r2SCAN+rVV10 gives the etch step (*O)2SiF2 + COF2(g) → (*O)SiF3 + *OCOF (COF2 breaking the Si-O back bond; once the site has reacted with 1 HF) on α-cristobalite SiO2(101) with 4.9 F per nm² (1.63 nm² cell) (remark: this method missed its lab check on barriers) an activation energy from the adsorbed state of 1.79 eV, a transition-state energy minus the sum of the isolated reactant energies of 1.49 eV, a reverse barrier of 1.78 eV and an overall Ea (max. rise from any state to a later state) of 1.79 eV. r2SCAN predicts that tungsten at the Σ5 (210)[001] symmetric tilt grain boundary in bcc molybdenum (1 solute atom per 0.89 nm²) (remark: only its sign was checked against measurements) has a ΔW_sep per solute atom (Rice-Wang), solute at the most stable site of either fracture surface, negative for embrittlement of 0.01 eV and a change in work of separation per area, solute in the most favourable surface site on either side of the fracture of 0.00 J m-2. B2GP-PLYP-D3(BJ)//ωB97X-D3(BJ) gives the process e⁻ + Ga(SiH3)3 → Ga(SiH3)2 + SiH3⁻ (dissociative attachment, gas phase) (remark: not checked against measurements) a thermochemical onset at 0 K of 1.57 eV. PBEsol gives a perovskite cell of 8 BaTiO3 units with 4 of its titanium atoms replaced by hafnium (single quasirandom supercell relaxed to zero stress, Cc, pseudocubic axes ordered a ≤ b ≤ c) (remark: not checked against measurements) an a of 4.079 Å, a unit-cell edge length b of 4.082 Å, a c of 4.082 Å, a cell volume per formula unit of 67.94 Å³, an average cation–anion–cation bond angle between linked octahedra of 175.6 deg and a maximum deviation of the cell angles from 90° of 0.1 deg. DD-PBE0 on r2SCAN geometries gives Cu_i in amorphous Hf2Si2O5N2 (net charge 0, mean of the cells) (remark: not checked against measurements; a learned potential made the glass; charge or spin leaves the guest in some cells) an Em for migration 10 Å away from the lowest-energy site of 1.50 eV. LDA + Kubo-Greenwood on PBEsol geometries gives Si randomly substituted for W in W2N (space group I4_1/amd, tetragonal) (c = 12.0/100 per lattice site, or 18% relative to W sites only, static ions, directional average) (remark: not checked against measurements; many defects may have changed form on relaxing; not fully relaxed) an electrical resistivity in the T → 0 limit of 162 μΩ cm and a residual resistivity per unit defect concentration of 14 μΩ cm per % of sites. DD-r2SCAN predicts that the C_O-Mg_Hf complex in m-HfO2 (charge-state-specific ground-state geometry) (remark: the supercell may bias an open shell's anisotropy; not checked against measurements) has a P_min (q = 0), lowest principal value of the elastic dipole tensor Pij (P > 0 for expansion) of -4.3 eV, an intermediate eigenvalue of the elastic dipole tensor in charge state 0 (positive for lattice expansion) of 1.7 eV and a P1 in the 0 charge state (elastic dipole principal values ordered P1 ≥ P2 ≥ P3, positive for dilatation of the crystal) of 8.2 eV. r2SCAN with half a core hole gives an O atom (neighbours Zn at 1.88 Å (which has 4 O), Zn at 1.91 Å (4 O), In at 2.14 Å (6 O)) in amorphous indium gallium zinc oxide with an atomic ratio of In:Ga:Zn = 3:1:2 (no defects, quench #2, broadening = 1 eV, energy calibrated to expt. ZnO peak) (remark: such values missed their lab check; a learned potential made the glass) an O K-edge XANES onset energy at σ = 0.25 Mb of 531.36 eV, a centroid energy of the O K-edge absorption spectrum between 528 and 548 eV of 538.60 eV, an O K-edge NEXAFS peak position (1st of 4) of 534.3 eV, an E_peak (O K-edge XAS, 2nd of 4 peaks) of 536.4 eV, an energy position of peak 3 of 4 in the O K-edge absorption spectrum of 540.2 eV and a X-ray absorption peak energy Ep (O K edge, 4th of 4 peaks) of 546.5 eV. r2SCAN + harmonic transition-state theory predicts that Si_2O≡Si dangling bond near the interface in Si(001)/SiO2/HfO2 (0.6 Å into the Si from interface 1, the upper (001) face of Si against SiO2, total charge 0, reaction: Si-H + H′2 → Si-H′ + HH′) (remark: one path at one site in one model; more than one step, with one saddle converged; only H's modes are counted; no tunnelling; the same calculation in HSE06 missed its lab check) has a hydrogen/deuterium rate ratio of the forward reaction at 125 °C of 2.4, a hydrogen/deuterium rate ratio of the forward reaction at 400 °C of 2.1, a deuterium kinetic isotope effect (kH/kD) for the backward reaction at 125 °C of 2.0 and a deuterium kinetic isotope effect (kH/kD) for the backward reaction at 400 °C of 2.0. HSE06 predicts that the O_i defect in InGaZnO4 (space group P2/m, monoclinic) (Ga and Zn ordered in rows, charge -1, spin 1/2, about Cs symmetry, nucleus: O with 1 Ga at 1.82 Å, 1 O at 2.08 Å, 2 Zn at 2.15 to 2.17 Å and 1 In at 2.31 Å, 2.08 Å from the atom with the most spin) (remark: this charge is never the stable one; the state is in doubt) has a p-orbital spin population in the atom's PAW sphere of 0.394 electrons. LAK on r2SCAN geometries predicts that an O atom (neighbours Ga at 1.85 Å (which has 4 O), Ga at 1.86 Å (3 O), In at 2.13 Å (6 O); 2.84 Å from the defect) at an O vacancy (charge +1; the missing O was bonded to 1 Ga and 3 Zn; nearest metals Ga at 1.6 Å, Zn at 2.0 Å, Zn at 2.1 Å, Zn at 2.3 Å and Zn at 3.3 Å) in amorphous indium gallium zinc oxide with an atomic ratio of In:Ga:Zn = 1:1:2 (remark: a learned potential made the glass; this form is never the stable one in HSE06) has a s-projected atomic spin population (PAW sphere) of 0.004 electrons and a p-orbital spin population in the atom's PAW sphere of 0.047 electrons. LAK on r2SCAN geometries gives an O atom (bonded to 3 Ga; 2.57 Å from the defect) at an O vacancy holding one H (charge +1; as H on metal; the missing O was bonded to 3 Ga; nearest metals Ga at 1.8 Å, Ga at 1.9 Å, Ga at 2.4 Å, Ga at 3.3 Å and Ga at 3.6 Å) in glassy Ga2O3 (remark: such values missed their lab check; a learned potential made the glass) an oxygen-17 quadrupolar coupling C_Q of 4.12 MHz.